Simulation summary

According to rev-vdW-DF2, Hf substituting for one Mo atom at a depth of 1.2 Å in Si-terminated hexagonal MoSi2(10-11) has a nearest-neighbor Hf–Mo distance of 3.24 Å.